crystal & space group & method & remark & ΔE$_{mix}$ vs. P4/nmm ZnInGa and P4/nmm ZnCdGa [meV per atom] \\
\hline
tetragonal Zn$_{4}$CdIn$_{3}$Ga$_{4}$ & I4mm & vdW-DF3-opt2 & doubtful & 2.816 \\